Simulation summary

| compound | space group | functional | average volume per atom [Å³/atom] |
|---|---|---|---|
| Ti4IrNiAl6 | Imm2 | MACE-MPA-0 (machine-learned potential) | 15.1 |